First-principles data

HSE06 ΔSCF on r2SCAN+rVV10 geometries run on pristine monoclinic ZrO₂(-111), Co atom (bonded to 5 C and Co; one of 2 alike) of intact adsorbed dicobalt hexacarbonyl tert-butylacetylene, θ = 0.75 nm⁻² (remark: its lab check passed, but had no case like this; its calibration, in a metal, may not carry over; at best metastable, as a reacted form is lower; less sure for a transition metal in a compound) finished: Co 2p3/2 core-level binding energy (CLBE, from the surface's pre-adsorption vacuum level, aligned to one measured peak) = 785.48 eV
PBEsol ΔSCF on r2SCAN+rVV10 geometries run on bare Al(111), Co atom (in C12H10Co2O6; bonded to 5 C and Co, and to Al of the surface; one of 2 alike) of reacted dicobalt hexacarbonyl tert-butylacetylene (rearranged), coverage 0.91 per nm² (remark: its lab check passed, but had no case like this; its calibration, in a metal, may not carry over; other products may be lower; less sure for a transition metal in a compound) finished: binding energy of the Co 2p3/2 photoemission line (zero at the Fermi level, calibrated using one measured line) = 780.11 eV